| crystal | symmetry | system | functional | result |
|---|---|---|---|---|
| triclinic NiFeHfTi2Mo17S39 | P1 | - | r²SCAN | G-modulus 28 GPa; tensile modulus 71 GPa |
| cubic Nb3Pd | Pm-3n | - | r²SCAN | G-modulus 77 GPa; tensile modulus 204 GPa |
| tetragonal Ti5Fe2Ru8Sn2Si3 | I4/mmm | (114) surface | r2SCAN+rVV10 | specific surface energy 3.0 J m-2 |
| monoclinic CaLaGaHfO6 | Pc | - | r²SCAN | ΔEf -3.3 eV/atom |
| tetragonal Na4Ag2FeCl8 | I4/mmm | - | r2SCAN+rVV10 | ΔEf -1.5 eV/atom |
| MgZnSe2 | Pna21 | - | r2SCAN+rVV10 | V/N 24 Å3/atom |
| cubic Sr3Al2Ge3O12 | Ia-3d | - | HSE | V/N 12 Å3/atom |
| cubic RuTeS | P213 | neutral Te vacancy (V_Te) | r2SCAN+rVV10 with the RPA's correction | tellurium vacancy energy E_vac with the random-phase approximation (RPA) correction 4.20 eV |
| trigonal ZrGa2Al | P-3m1 | - | r²SCAN | V/N 17 Å3/atom |
| hexagonal MgTeO3 | P6322 | - | r2SCAN+rVV10 | ΔEf -1.9 eV/atom |
| orthorhombic SrRh | Cmcm | (010) surface, slab: large | the study of adsorption in BEEF-vdW (on RPBE's structures) | standard deviation of the hydrogen adsorption energy over the BEEF-vdW ensemble 0.07 eV; σ(E_ads) of CH3 from the BEEF-vdW ensemble 0.12 eV; BEEF-vdW ensemble spread of the difference between the H* and CH3* binding energies 0.08 eV |
| monoclinic W42Tc6Si11 | Pm | - | r²SCAN | G-modulus 164 GPa; tensile modulus 414 GPa |